layered hexagonal AlN co-doped with 16.7 cat% Zn and 16.7 cat% Ti, held flat, Al32Zn8Ti8N48 SQS supercell, one configuration, coherent with wurtzite (0001) at +2% biaxial strain by DFT-LDA (remark: not checked against measurements) → energy referenced to the wurtzite film 166.2 meV per formula unit
layered hexagonal (held flat) Al0.75Sc0.25N with O on 6.25% of the anion sites and compensating vacancies on 2.08% of the cation sites, clamped to the wurtzite phase's (0001) plane at -3% biaxial strain, one quasi-random Al35Sc12N45O3 cell by r2SCAN+rVV10 (remark: not checked against measurements) → energy referenced to the wurtzite film 508.4 meV per formula unit
layered hexagonal GaN co-doped with 8.33 cat% Mg and 8.33 cat% Ti, held flat, Ga40Mg4Ti4N48 SQS supercell, one configuration, coherent with wurtzite (0001) at -2% biaxial strain by r2SCAN meta-GGA (remark: not checked against measurements) → energy referenced to the wurtzite film 562.8 meV per formula unit
layered hexagonal phase of ZnO with a cadmium cation fraction of 8.33%, constrained to stay flat, Zn44Cd4O48 SQS supercell, one configuration, coherent with wurtzite (0001) at -2% biaxial strain by DFT (PBEsol) (remark: not checked against measurements) → energy referenced to the wurtzite film 318.4 meV per formula unit